DFT results

[LDA] AlAs [P4_2/mnm, No. 136]: lowest optical phonon at the zone centre (negative if imaginary) = 24.98 cm⁻¹
[PBEsol] YGe2 [P6/mmm] (remark: without LO-TO splitting): highest zone-center phonon frequency = 212 cm-1